Calculated properties

| compound | case | method | remark | initial-state In 1s core-level binding energy shift relative to the In average in the defect-free film [eV] | initial-state In 1s core-level binding energy shift relative to the same atom in the defect-free structure [eV] |
|---|---|---|---|---|---|
| In-Ga-O in the amorphous phase (In:Ga at. ratio 3:1) | In atom (bonded to 5 O; 3.98 Å from the defect) at interstitial H (charge +1; as a hydroxyl; nearest metals In at 2.5 Å, In at 2.7 Å, In at 2.9 Å, In at 3.0 Å and In at 3.1 Å) | r2SCAN | not checked against measurements; a learned potential made the glass; without the cell's charged background, about 0.2 eV higher per unit of positive charge; with the core hole its sign may differ | -0.24 | 0.03 |
| In-Zn-O in the amorphous phase (In:Zn at. ratio 5:1) | In atom (bonded to 6 O; to 5 O without the defect; 3.32 Å from the defect) at an O vacancy holding two H (charge 0; as two H on metals; the missing O was bonded to 3 In; nearest metals In at 2.0 Å, In at 2.1 Å, In at 2.2 Å, In at 3.3 Å and Zn at 3.3 Å) | r2SCAN | not checked against measurements; a learned potential made the glass; with the core hole its sign may differ | 0.32 | -0.12 |
| In-Zn-O in the amorphous phase (In:Zn at. ratio 2:1) | In atom (bonded to 5 O; to 6 O without the defect; 2.83 Å from the defect) at an O vacancy (charge 0; the missing O was bonded to 4 In; nearest metals In at 1.4 Å, In at 2.0 Å, In at 2.4 Å, In at 2.8 Å and Zn at 3.7 Å) | r2SCAN | not checked against measurements; a learned potential made the glass; with the core hole its sign may differ | -0.01 | -0.03 |
| amorphous In-Ga-Zn oxide (In:Ga:Zn = 5:1:3) | In atom (bonded to 5 O; to 6 O without the defect; 2.35 Å from the defect) at an O vacancy (charge +2; the missing O was bonded to 2 In and 2 Zn; nearest metals Zn at 1.8 Å, Zn at 2.0 Å, In at 2.4 Å, In at 2.4 Å and Ga at 3.1 Å) | r2SCAN | not checked against measurements; a learned potential made the glass; includes a lasting rearrangement of the glass; without the cell's charged background, about 0.2 eV higher per unit of positive charge; with the core hole its sign may differ | 0.19 | 0.06 |
| amorphous In2O3 | In atom (bonded to 5 O; 2.82 Å from the defect) at an O vacancy with one H 3.3 Å away (charge -1; as H on metal; the missing O was bonded to 3 In; the metals nearest to the vacant site are In at 1.4 Å, In at 1.9 Å, In at 2.3 Å, In at 3.1 Å and In at 3.8 Å) | r2SCAN | not checked against measurements; a learned potential made the glass; metals trap two of the electrons, and in HSE06 such forms are almost never as stable as charge +1; without the cell's charged background, about 0.2 eV higher per unit of positive charge; with the core hole its sign may differ | -0.36 | -0.10 |
| amorphous indium gallium zinc oxide with an atomic ratio of In:Ga:Zn = 2:1:3 | In atom (bonded to 5 O; 2.90 Å from the defect) at interstitial H (charge -1; as a hydroxyl; nearest metals Ga at 2.3 Å, In at 2.7 Å, Zn at 2.7 Å, In at 2.9 Å and In at 3.0 Å) | r2SCAN | not checked against measurements; a learned potential made the glass; the structure isn't a minimum in HSE06; it may ionize in a larger cell; metals trap two of the electrons, and in HSE06 such forms are almost never as stable as charge +1; without the cell's charged background, about 0.2 eV higher per unit of positive charge; with the core hole its sign may differ | 0.23 | 0.04 |
| amorphous In-Ga-Zn oxide (In:Ga:Zn = 2:1:1) | In atom (neighbours O at 2.04, 2.09, 2.30 and 2.37 Å; H at 1.73 Å; nearest metal In at 3.34 Å; 1.73 Å from the defect) at an O vacancy holding two H (charge 0; as two H on metals; the missing O was bonded to 3 In; nearest metals In at 1.9 Å, In at 2.1 Å, In at 2.3 Å, In at 3.1 Å and Ga at 3.4 Å) | r2SCAN | not checked against measurements; a learned potential made the glass; with the core hole its sign may differ | 0.33 | 0.00 |
| amorphous indium gallium zinc oxide with an atomic ratio of In:Ga:Zn = 2:3:1 | In atom (bonded to 5 O; to 6 O without the defect; 2.02 Å from the defect) at an O vacancy (charge +2; the missing O was bonded to 1 In, 2 Ga and 1 Zn; nearest metals In at 2.0 Å, Ga at 2.0 Å, Zn at 2.2 Å, Ga at 2.4 Å and Ga at 3.4 Å) | r2SCAN | not checked against measurements; a learned potential made the glass; includes a lasting rearrangement of the glass; without the cell's charged background, about 0.2 eV higher per unit of positive charge; with the core hole its sign may differ | 0.45 | 0.46 |
| amorphous In-Ga-Zn oxide (In:Ga:Zn = 2:1:2) | In atom (with a share of the trapped electrons; neighbours O at 2.10, 2.14, 2.15 and 2.24 Å; nearest metal Zn at 2.85 Å; 4.5 Å from the defect) at interstitial H (charge -1; as a hydroxyl; nearest metals In at 2.6 Å, Zn at 2.6 Å, Zn at 2.6 Å, In at 2.7 Å and In at 2.8 Å) | r2SCAN | not checked against measurements; a learned potential made the glass; it may ionize in a larger cell; metals trap two of the electrons, and in HSE06 such forms are almost never as stable as charge +1; without the cell's charged background, about 0.2 eV higher per unit of positive charge; with the core hole its sign may differ | -0.39 | -0.15 |
| In-Zn-O in the amorphous phase (In:Zn at. ratio 1:2) | In atom (bonded to 5 O; to 4 O without the defect; 3.88 Å from the defect) at interstitial H (charge -1; as a hydroxyl; nearest metals Zn at 2.4 Å, Zn at 2.4 Å, In at 2.6 Å, In at 2.7 Å and Zn at 2.7 Å) | r2SCAN | not checked against measurements; a learned potential made the glass; it may ionize in a larger cell; metals trap two of the electrons, and in HSE06 such forms are almost never as stable as charge +1; includes a lasting rearrangement of the glass; without the cell's charged background, about 0.2 eV higher per unit of positive charge; with the core hole its sign may differ | -0.22 | -0.37 |
| In-Zn-O in the amorphous phase (In:Zn at. ratio 1:3) | In atom (bonded to 5 O; 2.95 Å from the defect) at an O vacancy (charge +2; the missing O was bonded to 2 In and 2 Zn; nearest metals Zn at 2.1 Å, Zn at 2.5 Å, In at 2.5 Å, Zn at 2.9 Å and In at 2.9 Å) | r2SCAN | not checked against measurements; a learned potential made the glass; includes a lasting rearrangement of the glass; without the cell's charged background, about 0.2 eV higher per unit of positive charge; with the core hole its sign may differ | 0.05 | 0.15 |
| amorphous indium gallium zinc oxide with an atomic ratio of In:Ga:Zn = 3:2:1 | In atom (with a share of the trapped electrons; neighbours O at 2.15, 2.31, 2.32, 2.51, 2.55 and 2.65 Å; nearest metal In at 2.95 Å; 2.65 Å from the defect) at interstitial H (charge -1; as a hydroxyl; nearest metals Ga at 2.4 Å, Ga at 2.5 Å, Zn at 2.5 Å, In at 2.7 Å and In at 2.7 Å) | r2SCAN | not checked against measurements; a learned potential made the glass; it may ionize in a larger cell; metals trap two of the electrons, and in HSE06 such forms are almost never as stable as charge +1; without the cell's charged background, about 0.2 eV higher per unit of positive charge; with the core hole its sign may differ | 0.44 | 0.36 |